Calculated properties

| Compound | Symmetry | Method | ε1 at 633 nm | Absorptive part ε2 of the complex permittivity for 633 nm light |
|---|---|---|---|---|
| CoRhTa | P63/mmc, #194 | r²SCAN | 8.5 | 31 |
| S5Sc4Y | Immm, #71 | r²SCAN | -6.0 | 2.1 |